Simulation summary

formula; space group; case; method; remark; energy of substitution [eV]
BaLaAuSi3; Amm2; Bi replacing Si (Bi_Si) (site 1 of 6), 1 of 12 replaced; DFT (LDA); -; 0.3
GaAl4P5; Cm; Si replacing Al (Si_Al) (site 1 of 2), 1 of 12 replaced; DFT-PBE; -; 1.8
AlB2-type yttrium diboride; P6/mmm; Sc replacing Y (Sc_Y), 1 of 8 replaced; DFT-PBEsol; -; -0.5
ThPdSn; F-43m; La replacing Th (La_Th), 1 of 8 replaced; PET-MAD-S 1.6 (machine-learned potential); -; 0.0
Hf3ZrN4; P4/mmm; B replacing N (B_N) (next to 2 Hf and 4 Zr), 1 of 16 replaced; TPSS; doubtful: it includes the strain energy of another functional's geometry; 2.2
Li2TaNbO6; R-3; Sn substituting for Nb, 1 in 4; DFT-PBE; doubtful; 6.1
WSSe; -; Cl replacing S (Cl_S) in a sheet, 1 of 12 replaced; DFT-PBEsol; doubtful; 1.6
Hf8C5; R-3m; N replacing C (N_C) (site 3 of 3), 1 of 10 replaced; MACE-MPA-0 (machine-learned potential); -; -1.9
Ta6NiZn; Pm-3; Mg replacing Zn (Mg_Zn), 1 of 4 replaced; optB88-vdW; doubtful: it includes the strain energy of another functional's geometry; 1.1
LaB4C2; Amm2; Ce substituting for La, 1 in 4; DFT-PBE; -; 0.3
Hf2GeSiO8; C2; Nb replacing Hf (Nb_Hf) (site 2 of 2), 1 of 4 replaced; PET-OMat-S (machine-learned potential); -; 4.0
TaPt3S2Se6; Pm; Sb replacing S (Sb_S) (next to 2 Pt and 1 Ta), 1 of 6 replaced; PBE+D3(BJ); doubtful; 0.9
VPBr; P63mc; Cl replacing Br (Cl_Br), 1 of 8 replaced; PBE+D3(BJ); -; -0.4
wurtzite SiGe; P63mc; As substituting for Ge, 1 in 18; DFT-r2SCAN; doubtful: it includes the strain energy of another functional's geometry; 0.6
zinc-blende CdTe; F-43m; Ga substituting for Cd, 1 in 16; PET-OMAD-S (machine-learned potential); -; 0.5
Be2YTaSi2; P-3m1; Lu replacing Y (Lu_Y), 1 of 4 replaced; SevenNet-0 (machine-learned potential); -; 0.2
MgZnSn2O6; R3; Al substituting for Zn, 1 in 4; PBEsol+D3(BJ); -; -2.4
Mo4Se4TeS3; Cm; Sb replacing Se (Sb_Se) (site 1 of 4), 1 of 8 replaced; PBE+D3(BJ); -; 1.9
CdHg2SeTe2; P3m1; Cl replacing Se (Cl_Se), 1 of 4 replaced; DFT-PBEsol; -; -0.1
HfSiC2; P3m1; Ga replacing Si (Ga_Si) (site 1 of 2), 1 of 8 replaced; DFT-r2SCAN; -; 1.9
SiGe2C; P-4m2; Ga replacing Si (Ga_Si), 1 of 8 replaced; DFT-PBE; -; 0.5
Ge3Si3N8; Pm; Al replacing Ge (Al_Ge) (site 2 of 3), 1 of 6 replaced; PBE+D3; doubtful: it includes the strain energy of another functional's geometry; -1.7
willemite-II Si3N4; I-43d; Ga substituting for Si, 1 in 12; DFT-PBE; -; 3.0
Mo4SSe7; P3m1; Al replacing Mo (Al_Mo) (site 2 of 4), 1 of 12 replaced; rev-vdW-DF2; doubtful; 2.8